Computed values

crystal & space group & method & DOS within ~0.2 eV of E$_F$ [states/eV per atom] & Hill-averaged shear modulus G$_H$ [GPa] & isotropic Young's modulus in the Voigt–Reuss–Hill (VRH) scheme [GPa] & stiffness matrix element C11 [GPa] & stiffness matrix element C12 [GPa] & stiffness matrix element C44 [GPa] \\
\hline
NbWMo$_2$ & Fm$\bar{3}$m & PBEsol & 0.489 & 120.3 & 313.9 & 480.4 & 161.5 & 99.48 \\